Calculated properties

Task: estimate the r2SCAN with HSE06's shift result for Hf19.9Al12.9Ba4.1O63.2 glass (remark: a learned potential made the glass).
Answer: calculated E_Tauc 5.69 eV and refractive index at a wavelength of 633 nm 1.918

Task: estimate the r2SCAN+rVV10 result for amorphous Al47Ca38Si15 oxide (remark: a learned potential made the glass).
Answer: density ρ 2.941 g/cm³, tensile modulus 93.7 GPa, mean cationic coordination number ⟨CN⟩ 4.93, average nearest-neighbor bond length 2.052 angstrom and E_form -3.27 eV per atom